First-principles data

HSE06 run on trigonal GeSb4Se7 (space group No. 164), +1.5% axial strain along [1-100] at fixed cross-section finished: theoretical smallest direct gap = 0.401 eV
r²SCAN run on Bi6Se4S2Te3 (space group P-1) (remark: doubtful: it includes the strain energy of another functional's geometry) finished: energy relative to the Cm order = -0.002 meV/atom
TASK run on monoclinic Nb4Co5Ni3 (space group No. 6) finished: density of states within about 0.4 eV of the Fermi level = 1.304 states/eV per atom
SCAN run on tetragonal YbFCl (space group No. 129), at 6 GPa finished: volume = 14 Å³/atom